{"formula": "CuV2O4", "sg": "Fd-3m", "xc": "r2SCAN+rVV10", "remark": "not the ground state", "net moment [μB per atom]": 0.43}
{"formula": "CaMnF6", "sg": "No. 148", "case": "ε_[0001] = -4.5%, uniaxial", "xc": "HSE", "net moment [μB per atom]": 0.38}
{"formula": "CuCoPd2As2", "sg": "No. 115", "xc": "HISS", "remark": "doubtful: the cell isn't fully relaxed", "net moment [μB per atom]": 0.29}
{"formula": "CeAu2In", "sg": "Fm-3m", "xc": "TASK", "net moment [μB per atom]": 0.22}
{"formula": "MoF5", "sg": "No. 15", "xc": "rVV10", "net moment [μB per atom]": 0.17}
{"formula": "Ba2Fe2OS2F2", "sg": "No. 139", "xc": "optB88-vdW", "net moment [μB per atom]": 0.87}
{"formula": "Mn3Sn", "sg": "No. 225", "xc": "LDA", "remark": "not the ground state", "net moment [μB per atom]": 1.96}
{"formula": "NdInOSe2", "sg": "No. 129", "case": "pressurized to 3 GPa", "xc": "r²SCAN", "net moment [μB per atom]": 0.60}
{"formula": "eta-Mn3N2", "case": "+3% (001) biaxial strain", "xc": "r2SCAN+rVV10", "net moment [μB per atom]": 0.00}
{"formula": "Ni2AuZn", "sg": "No. 12", "xc": "HISS", "net moment [μB per atom]": 0.44}
{"formula": "Heusler NbCo2Al", "case": "+1.6% (001) biaxial strain", "xc": "r²SCAN", "net moment [μB per atom]": 0.50, "lab value": "unstrained NbCo2Al (L2_1, Fm-3m): saturation moment per atom = 0.338 μB"}
{"formula": "CoPt", "sg": "P4/nmm", "case": "on the lattice of RuPt", "xc": "LDA", "net moment [μB per atom]": 1.02, "lab value": "unstrained CoPt (CuAu type, P4/mmm): saturation moment per atom = 1 μB (0 K, ordered state)"}